the gas-phase silylation Co(Me-amd)2 + SiH4 → Co(Me-amd)(SiH3) + HMe-amd (HMe-amd: N,N'-dimethylacetamidine, Me-amd: N,N'-dimethylacetamidinate) was studied in PW6B95-D3(BJ)//ωB97X-D3(BJ) (remark: not checked against measurements), where its reaction enthalpy at 298 K equals 114.7 kJ/mol.
Within r²SCAN+rVV10, the reaction O-W(NtBu)2(NMe2)* + NH2 → O-W(NtBu)2(NMeCH2)* + NH3 (hydrogen abstraction by a radical; following O-H* + W(NtBu)2(NMe2)2 → O-W(NtBu)2(NMe2)* + HNMe2; the grafted W is bonded to one O of the surface) on hydroxylated α-cristobalite SiO2(101) (single silanols, 4.9 OH/nm²) (cell area 1.63 nm²) is found to have a highest occupied level of the slab (after the step, with any gaseous product gone, relative to vacuum) of -4.14 eV, a lowest unoccupied level of the slab (after the step, with any gaseous product gone, relative to vacuum) of -2.60 eV and a change in the cell's outward dipole (after the step, with any gaseous product gone, from the surface before the step) of 0.07 e Å.
A pair made of substitutional Sc on the Al site and a missing Al atom (Sc_{Al}–v_{Al}) in wurtzite AlN (overall spin moment 1 μB when the defect charge is -2, 0 μB when it is -3, metastable arrangement when it is -2) was studied in r2SCAN (remark: such values missed their lab check), where its relaxation energy (charge -2, from the geometry of charge -3) equals 0.52 eV, its Huang Rhys factor (charge -2, from the geometry of charge -3) equals 9.8, its effective phonon energy (charge -2, along the -2/-3 configuration coordinate) equals 41 meV, its relaxation energy (charge -3, from the geometry of charge -2) equals 0.72 eV, its Huang Rhys factor (charge -3, from the geometry of charge -2) equals 13 and its effective phonon energy (charge -3, along the -2/-3 configuration coordinate) equals 46 meV.
Within rev-vdW-DF2//r²SCAN+rVV10, SOCl2 on clean monoclinic HfO2(-111) (not dissociated, surface concentration 0.76E14 cm-2) (remark: not checked against measurements; partly dissociated, with a bond stretched by over 18%; at best metastable, as a reacted form is lower in r2SCAN+rVV10) is found to have an adsorption energy (negative if bound) of -1.67 eV.
Substitutional Cu on the Y site (Cu_{Y}) in cubic Y2O3 (charge -1, spin 1/2, on the Y site with 6 O at a mean 2.28 Å, about C1 symmetry, nucleus: Y with 6 O at 2.24 to 2.33 Å, 3.57 Å from the atom with the most spin) was studied in DD-PBE0 on HSE06 geometries, where its net spin on the atom (in its Voronoi cell) equals 0.001 electrons.
Si interstitial defect near the interface between SiO2 and the underlying Si3N4 (located 2.3 Å inside the amorphous Si3N4 layer from interface 1, coordinated by 2 N at charge +2 and by 1 N + 3 Si at charge -2) was studied in HISS (remark: one site in one model; its rebonding leaves an atom further out short of a bond; not converged with the cell's size; the same calculation in HSE06 missed its lab check), where its transition level above valence band of amorphous Si3N4 (+2/+1) equals 1.28 eV.
A surface Ti atom (bonded to 9 Ti, and to Co of the adsorbate; level with the adsorbate-free surface's top heavy atom) beside the adsorbed product of the step CoCp(CO)2 → Co(C5H5)(CO)* + CO* on clean Ti(0001) surface (θ = 0.84 nm⁻²) was studied in r²SCAN ΔSCF on r²SCAN+rVV10 geometries (remark: its lab check passed, but had no case like this; the product may have lower forms), where its core-level Ti 2p3/2 binding energy (from the Fermi level, calibrated to one measured line) equals 453.62 eV, its core-level Ti 2p3/2 binding-energy shift (relative to the substrate's own line) equals -0.11 eV, its initial-state part of the Ti 2p3/2 shift (relative to the substrate's own line) equals -0.10 eV and its final-state (screening) part of the Ti 2p3/2 shift (relative to the substrate's own line) equals -0.01 eV.
the dissociation of adsorbed CH3CH2I into C2H5* and I* on Ru(0001) bearing 1.3 1,5-cyclooctadiene per nm² (1.59 nm² cell, cod: 1,5-cyclooctadiene) was studied in harmonic transition-state theory on RPBE//rev-vdW-DF2 (remark: further bonds break past the saddle), where its log10 of the forward rate constant in s⁻¹ (200 °C) equals 11.6, its log10 of the forward rate constant in s⁻¹ (300 °C) equals 11.8, its log10 of the forward rate constant in s⁻¹ (400 °C) equals 12.0 and its log10 of the backward rate constant in s⁻¹ (300 °C, per site at unit coverages) equals 1.5.
The etch step (*Ge)(*GeH)(*Si)SiH + F2(g) → (*Ge)(*GeH)SiHF + *SiF (F2 breaking the Si-Si back bond) on hydrogen-passivated Si0.5Ge0.5(100)-2×1 surface with a single H bonded to every dimer atom (target Si bound before the step to H at 1.49 Å, another Si at 2.36 Å and two Ge neighbours at 2.40 and 2.45 Å, 2.36 Å bond severed, in-plane cell area 1.22 nm²) was studied in r²SCAN+rVV10 (remark: one random arrangement of the alloy), where its length of the new Si-F bond in the product (shorter of two) equals 1.60 Å and its length of the new Si-F bond in the product (longer of two) equals 1.63 Å.
Vacancy-mediated K diffusion in Ti3SiC2 (space group P63/mmc, hexagonal) (occupying the Si lattice site, associated with a missing Si atom) was studied in optB86b-vdW on r²SCAN geometries (remark: the same calculation in r2SCAN missed its lab check), where its activation energy of diffusion at a fixed vacancy concentration equals 0.95 eV.
Within r2SCAN, an In atom (bonded to 6 O at 2.11 to 2.53 Å) in amorphous In-Ga-Zn oxide (In:Ga:Zn = 3:2:1) (defect-free, quenched sample 4) (remark: such values missed their lab check, which had only other elements; a learned potential made the glass) is found to have a quadrupole coupling C_Q of ¹¹⁵In of 191 MHz and a field-gradient asymmetry η of 0.23.
An O atom (of a hydroxyl; neighbours Zn at 1.91 Å (which has 4 O), Zn at 2.03 Å (4 O), Zn at 2.19 Å (5 O); H at 1.027 Å; 1.03 Å from the defect) at interstitial H (charge -1; as a hydroxyl; nearest metals Zn at 2.2 Å, Zn at 2.4 Å, Zn at 2.5 Å, Zn at 2.6 Å and Zn at 2.7 Å) in amorphous oxide of Ga and Zn in the atomic ratio 1:2 was studied in r2SCAN (remark: such values missed their lab check; a learned potential made the glass; metals trap two of the electrons, and in HSE06 such forms are almost never as stable as charge +1; includes a lasting rearrangement of the glass), where its quadrupole coupling C_Q of ¹⁷O equals 4.00 MHz and its field-gradient asymmetry η equals 0.38.
an intermediate of the gas-phase ligand transfer MoCl5 + Al(N(CH3)2)3 → Mo(N(CH3)2)Cl4 + Al(N(CH3)2)2Cl (2S+1 = 2, both reacting bonds (old and new) present) was studied in ωB97X-V, where its Al-Cl distance (bond that the reaction forms) equals 2.25 Å and its Al-Cl Mayer bond order (bond that the reaction forms) equals 0.66.
the polar Pca2₁ phase of Hf0.5Zr0.5O2 with 3.12 cat.% Sr and compensating vacancies on 1.56% of O sites (in-plane lattice fixed to the polar phase's (111) plane at +3% biaxial strain, most stable orientation of this phase, one Zr16Hf15SrO63 special quasirandom structure) was studied in HSE06 on r²SCAN+rVV10 geometries (remark: not checked against measurements), where its highest filled level relative to the polar Pca21 film's (aligned at the anions) equals 0.00 eV and its lowest empty level relative to the polar Pca21 film's (aligned at the anions) equals 0.00 eV.
Within LAK on r²SCAN geometries, a Zn atom (bonded to 4 O; 3.87 Å from the defect) at interstitial H (charge -1; as H on metal; nearest metals Zn at 1.7 Å, Zn at 1.7 Å, Zn at 2.6 Å, Zn at 2.7 Å and Zn at 2.9 Å) in amorphous oxide of In and Zn in the atomic ratio 1:2 (remark: such values missed their lab check; a learned potential made the glass; usually not the lowest form at this charge; includes a lasting rearrangement of the glass) is found to have a quadrupole coupling C_Q of ⁶⁷Zn of -25.1 MHz.
Substitutional Co on the Al site (Co_{Al}) in alpha-Al2O3 (space group R-3c, rhombohedral) (charge -2, spin 1, about C3 symmetry, nucleus: Al with 6 O at 1.78 to 2.00 Å, 3.56 Å from the atom with the most spin, mean of 3 alike) was studied in r²SCAN on HSE06 geometries (remark: the isotropic part lacks core polarization), where its isotropic ²⁷Al hyperfine coupling a equals 1.02 MHz and its axial ²⁷Al hyperfine coupling b (A∥ = a + 2b) equals 0.42 MHz.